First-principles data

PdNiSi2 [Pmn21, no. 31], +1% (100) biaxial strain
functional: DFT (PBE)
cell parameter a: 3.363 Å
cell parameter along the b axis: 5.494 Å
lattice parameter c: 5.985 Å
theoretical density: 6.646 g/cm^3
⟨dNN⟩: 2.363 Å
shortest Si nearest-neighbour distance: 2.361 Å

PtNiTe2 [R3m, no. 160]
functional: PBE+D3(BJ)
cell parameter a: 3.881 Å
lattice parameter c: 18.93 Å
theoretical density: 10.27 g/cm^3
⟨dNN⟩: 2.539 Å
shortest Pt nearest-neighbour distance: 2.589 Å
longest center-to-vertex distance in the Pt coordination polyhedron: 2.610 Å

Zr2AgCuSi4 [P-4m2, no. 115], uniaxial strain ∥ [110]: +1%
functional: DFT (PBEsol)
cell parameter a: 3.734 Å
lattice parameter c: 9.128 Å
theoretical density: 6.082 g/cm^3
⟨dNN⟩: 2.610 Å
shortest Si nearest-neighbour distance: 2.540 Å
longest center-to-vertex distance in the Si coordination polyhedron: 2.804 Å

GeSi15 [Amm2, no. 38], +0.5% (010) biaxial strain
functional: r2SCAN meta-GGA
cell parameter a: 7.755 Å
cell parameter along the b axis: 7.694 Å
lattice parameter c: 10.95 Å
theoretical density: 2.511 g/cm^3
⟨dNN⟩: 2.360 Å
shortest Ge nearest-neighbour distance: 2.395 Å

Cd2Hg2S3Se [P3m1, no. 156]
functional: DFT (PBE)
cell parameter a: 4.264 Å
lattice parameter c: 13.91 Å
theoretical density: 6.072 g/cm^3
⟨dNN⟩: 2.593 Å
shortest Hg nearest-neighbour distance: 2.600 Å
longest center-to-vertex distance in the Hg coordination polyhedron: 2.711 Å

Ga3NAs2 [P3m1, no. 156], uniaxial strain ∥ [0001]: -0.5%
functional: DFT (PBE)
cell parameter a: 3.812 Å
lattice parameter c: 9.334 Å
theoretical density: 5.273 g/cm^3
⟨dNN⟩: 2.230 Å
shortest N nearest-neighbour distance: 1.958 Å
longest center-to-vertex distance in the N coordination polyhedron: 1.958 Å

In2GeSiO7 [Cm, no. 8]
functional: DFT (PBEsol)
cell parameter a: 6.579 Å
cell parameter along the b axis: 8.747 Å
lattice parameter c: 4.843 Å
theoretical density: 5.388 g/cm^3
⟨dNN⟩: 1.762 Å
conventional unit cell angle β: 102.0 deg

δ1-MoN
functional: DFT (PBEsol)
cell parameter a: 2.846 Å
lattice parameter c: 2.827 Å
theoretical density: 9.207 g/cm^3
⟨dNN⟩: 2.168 Å
measured: a = 2.87, c = 2.81 Å (Bh); MoN (hexagonal): density 9.2 g/cm³ (298 K)